Li3TlTiS4 (space group P-43m) was studied in r2SCAN+rVV10 with HSE06 band edges, where its p type limit above valence band equals 1.27 eV and its n type limit below conduction band equals 0.82 eV. Li₃SmSb₂ (space group P3̄m1) was studied in r2SCAN with HSE06 band edges, where its p type limit above valence band equals -1.10 eV and its n type limit below conduction band equals -0.78 eV.